{"compound": "gas-phase reaction OsCp2 + H2O → OsCp(OH) + CpH", "method": "ωB97M-V//PBE0-D3(BJ)", "remark": "not checked against measurements; the saddle lies below the separated products; the barrier from the reactants' complex may be much higher", "ΔH^‡ at 298 K for one step, referenced to isolated reactants [kJ mol⁻¹]": 226.6, "single-step Gibbs energy of the transition state relative to separated reactants at 298 K and 1 bar [kJ mol⁻¹]": 265, "single-step Gibbs energy of the transition state relative to separated reactants at 500 K and 1 bar [kJ mol⁻¹]": 292, "single-step Gibbs energy of the transition state relative to separated reactants at 700 K and 1 bar [kJ mol⁻¹]": 319}
{"compound": "Al3Lu", "space_group": "Pm-3m", "system": "Lu self-interstitial (Lu(i))", "method": "PBEsol + transition-state theory with r2SCAN vibrations", "remark": "the same calculation in r2SCAN missed its lab check on diffusion in compounds; its lowest form is Lu on Al's site plus Al interstitial; a lower path may exist", "log10 of the defect diffusion coefficient in cm²/s at 300 °C": -8.3}
{"compound": "wurtzite CoO(0001) with 5.7 bridging OH per nm² (a model of native cobalt oxide)", "system": "reaction [C6H6N]* + Hf(NMe2)4 → NMe2* + [C6H6N]Hf(NMe2)3 (Hf(NMe2)4 = tetrakis(dimethylamido)hafnium) at a full inhibitor layer of aniline (bound by aniline + OH* → C6H6N* + H2O; 3.6 per nm²), less one molecule per cell,, 1.40 nm² supercell", "method": "r2SCAN+rVV10", "remark": "not checked against measurements; a higher saddle may lie on the way; from a constrained structure, not a true saddle; the products lie above the transition state; the top may be a constrained point on the way into the layer", "transition-state energy relative to the separated reactants [eV]": -0.56}
{"compound": "gas-phase dissociation Ru(allyl)Cl(CO)2 → Ru(allyl)(CO)2 + Cl", "method": "ωB97M-V//ωB97X-D3(BJ)", "remark": "not checked against measurements", "0 K bond dissociation energy [eV]": 3.08}
{"compound": "glassy In2O3", "system": "In atom (bonded to 6 O; 2.57 Å from the defect) at interstitial H (charge +1; as a hydroxyl; nearest metals In at 2.6 Å, In at 2.6 Å, In at 2.7 Å, In at 3.1 Å and In at 3.3 Å)", "method": "DFT-r2SCAN", "remark": "such values missed their lab check, which had only other elements; a learned potential made the glass; the sign means little, as η is near 1", "QCC C_Q for In-115 [MHz]": -137, "EFG asymmetry parameter η": 0.98}
{"compound": "decomposition of adsorbed CH2NH2 to adsorbed CH2 and adsorbed NH2 on Al/Co-terminated CoAl(110)", "method": "harmonic transition-state theory on RPBE//rev-vdW-DF2", "log10 of the forward rate coefficient in s⁻¹ at 200 °C": 7.1, "log10 of the forward rate coefficient in s⁻¹ at 300 °C": 8.3, "log10 of the forward rate coefficient in s⁻¹ at 400 °C": 9.1, "log10 of the backward rate constant in site⁻¹ s⁻¹ at 300 °C and unit coverages": 4.5}
{"compound": "a-In–Ga–Zn–O with cation ratio In:Ga:Zn = 1:1:4", "system": "Ga atom (bonded to 4 O; 3.44 Å from the defect) at an O vacancy holding one H (charge +1; as H on metal; the missing O was bonded to 2 Ga and 1 Zn; nearest metals Zn at 1.9 Å, Ga at 1.9 Å, Ga at 1.9 Å, Ga at 3.2 Å and Ga at 3.4 Å)", "method": "HSE06 on r2SCAN geometries", "remark": "such values missed their lab check; a learned potential made the glass", "⁷¹Ga NMR quadrupolar coupling parameter C_Q [MHz]": 31.3}
{"compound": "reaction Ni(EtCp)* + H* → Ni* + EtCpH* on Al/Ni-terminated NiAl(110)", "system": "EtCpH: 1-ethylcyclopentadiene", "method": "harmonic transition-state theory on r2SCAN+rVV10//rev-vdW-DF2", "remark": "the same calculation in rev-vdW-DF2 missed its lab check on barriers; only an estimate, as no saddle converged", "log10 of the site-normalized forward rate constant in s⁻¹ at unit coverages, 200 °C": -13.4, "log10 of the site-normalized forward rate constant in s⁻¹ at unit coverages, 300 °C": -8.9, "log10 of the site-normalized forward rate constant in s⁻¹ at unit coverages, 400 °C": -5.7, "log10 of the backward rate constant in site⁻¹ s⁻¹ at 300 °C and unit coverages": 9.2}
{"compound": "an isolated pair of neutral Y and La atoms", "system": "lowest electronic state found, classical scattering by the repulsive part of the potential, by centre-of-mass energy", "method": "scalar-relativistic MP2", "remark": "not checked against measurements", "momentum-transport cross section for collisions at 100 eV [Å²]": 5.75, "momentum-transport cross section for collisions at 300 eV [Å²]": 3.59, "momentum-transport cross section for collisions at 1000 eV [Å²]": 1.92, "momentum-transport cross section for collisions at 3000 eV [Å²]": 1.03}
{"compound": "InGaZnO4 (amorphous, low density, 5.53 g/cm³)", "system": "11 O atoms (those within 4 Å of the defect) at an O vacancy (charge 0; the missing O was bonded to 2 In, 1 Ga and 1 Zn; nearest metals Ga at 1.4 Å, Zn at 1.6 Å, In at 2.5 Å, In at 2.9 Å and Ga at 3.1 Å)", "method": "DFT-r2SCAN", "remark": "not checked against measurements; a learned potential made the glass", "initial-state ⟨E_B(defect) − E_B(no defect)⟩ for the O 1s level of the same atoms [eV]": -0.07}
{"compound": "an isolated pair of neutral Fe and Kr atoms", "system": "lowest electronic state found, relative to the separate atoms", "method": "scalar-relativistic CCSD(T)", "remark": "not checked against measurements; less sure, as one determinant describes the pair poorly", "pair interaction energy at an interatomic distance of 1.5 Å [eV]": 14.68, "pair interaction energy at an interatomic distance of 2 Å [eV]": 2.560, "pair interaction energy at an interatomic distance of 2.2 Å [eV]": 1.485, "pair interaction energy at an interatomic distance of 2.4 Å [eV]": 0.951}
{"compound": "amorphous Si3N4 with 4.3 NH2 and 4.3 NH per nm²", "system": "reaction N-H* + B2H6 → N-B2H5* + H2, 1.16 nm² cell, gas at 10 Pa", "method": "transition-state theory on r2SCAN+rVV10", "remark": "this method missed its lab check on sticking probabilities; a higher saddle may lie on the way; its edge-sharing tetrahedra may be unusually reactive; one patch of a glass that a learned potential made; other bonds change too; the saddle may be that of another motion; the slab has a lower form; with estimated vibrations", "log10 of the frequency factor for reaction of the adsorbed molecule in s⁻¹ at 250 °C": 11.6, "log10[k(250 °C)/s⁻¹] for the adsorbed precursor state reacting": -6.4}
{"compound": "a-In–Ga–Zn–O with cation ratio In:Ga:Zn = 3:1:2", "system": "O atom (bonded to 1 In, 1 Ga and 1 Zn; 3.22 Å from the defect) at interstitial H (charge -1; as a hydroxyl; nearest metals Ga at 2.3 Å, In at 2.7 Å, In at 2.7 Å, Zn at 3.1 Å and In at 3.2 Å)", "method": "DFT-r2SCAN", "remark": "not checked against measurements; a learned potential made the glass; metals trap two of the electrons, and in HSE06 such forms are almost never as stable as charge +1; includes a lasting rearrangement of the glass; without the cell's charged background, about 0.2 eV higher per unit of positive charge; with the core hole its sign may differ", "initial-state O 1s core-level binding energy shift relative to the O average in the defect-free film [eV]": -0.40, "initial-state O 1s core-level binding energy shift relative to the same atom in the defect-free structure [eV]": -0.06}
{"compound": "ferroelectric orthorhombic HfO2", "system": "Hf-site Ta (Ta(Hf)), spin state with total moment 0 μB for defect charge -3 and 1 μB for defect charge -4", "method": "DFT-r2SCAN", "remark": "from an extrapolated curve; such barriers missed their lab check, and real ones can be far lower", "electron capture barrier from Marcus theory (initial charge state -3) [eV]": 0.15}
{"compound": "SiCl2F surface species on an WSi2(112) slab (tetragonal, Si-terminated)", "method": "rev-vdW-DF2", "remark": "some starts fell apart, so it may be short-lived", "shortest bond from adsorbate Si to surface Si [angstrom]": 2.33, "fluorine–silicon bond length in the adsorbate [angstrom]": 1.60, "silicon–chlorine bond length in the adsorbate [angstrom]": 2.06}
{"compound": "polar Pca2_1 Hf0.5Zr0.5O2(001) slab between the Ti faces of two TiN(111) electrodes shorted together", "system": "8 cation planes thick, ordered alloy, rock-salt TiN strained to fit the film, abrupt single-domain model, polarization counted from cubic fluorite, with 1/2 N added for each outermost cation at its top interface", "method": "TASK on r2SCAN+rVV10 geometries", "remark": "not checked against measurements; a band edge is near the Fermi level in r2SCAN+rVV10, so carriers may spill into the film", "difference in electron barrier height averaged over both contacts (upward minus downward polarisation) [eV]": -0.33}